DFT results

silver chloride in P6₃/mmc, no. 194 by a symmetry test for piezoelectricity → largest harvesting figure e31,f²/ε 0.0 GPa, hydrostatic piezoelectric coefficient 0.0 pC/N, largest piezoelectric shear coefficient 0.0 pC/N, largest coupling of a shear thickness vibration 0.0 %
LiYMgWN₄ in P2₁/c, no. 14 by a symmetry test for piezoelectricity → largest harvesting figure e31,f²/ε 0.0 GPa, hydrostatic piezoelectric coefficient 0.0 pC/N, largest piezoelectric shear coefficient 0.0 pC/N, largest coupling of a shear thickness vibration 0.0 %
Ba₃Zn₇O₁₀ in Pnnm, no. 58 by a symmetry test for piezoelectricity → largest harvesting figure e31,f²/ε 0.0 GPa, hydrostatic piezoelectric coefficient 0.0 pC/N, largest piezoelectric shear coefficient 0.0 pC/N, largest coupling of a shear thickness vibration 0.0 %